* a-InGaZnO4 with an OH site density of 6.9 sites/nm², reaction O-H* + MoO2Cl2 → O-MoOCl2(OH)*, 1.16 nm² cell: HSE06-D3(BJ)//r2SCAN+rVV10 (remark: r2SCAN+rVV10 missed its lab check on barriers; a lower path may exist; one patch of a glass that a learned potential made; the adsorbed molecule has a nearly broken bond; the slab has a lower form) ETS − EIS, with the adsorbed state as initial state (IS) 0.83 eV